Computed values

At the PBEsol level, orthorhombic Ca1 Ga1 Li1 (Pnma) shows a density of 2.94 g/cm³ and a states at Fermi level of 0.55 per eV per atom.